Computed values

## bare monoclinic HfO2(-111), surface Hf atom (bonded to 6 O, and to Br of the adsorbate; 1.3 Å below the adsorbate-free surface's top heavy atom; one of 4 alike) beside reacted SiBr4 (split into Br3Si (on Hf and O) and Br (on Hf)), coverage 0.76 per nm²
r2SCAN on r2SCAN+rVV10 geometries results
remark: other products may be lower
Bader charge on Hf in the ground state: 2.60 e
Bader charge of Hf with the core hole (hole charge included): 2.70 e
difference between the highest and lowest initial-state Hf 4f7/2 shifts of like atoms: 0.54 eV